Computed values

According to HSE06 on r²SCAN geometries, a Zn atom (bonded to 4 O; 3.99 Å from the defect) at interstitial H (charge -1; as a hydroxyl; nearest metals Zn at 2.5 Å, Ga at 2.7 Å, Ga at 2.8 Å, Zn at 2.8 Å and In at 2.9 Å) in amorphous InGaZnO₄ generated with a cooling rate of 3 K/ps (remark: such values missed their lab check; a learned potential made the glass; metals trap two of the electrons, and in HSE06 such forms are almost never as stable as charge +1) has a quadrupole coupling C_Q of ⁶⁷Zn of -19.1 MHz.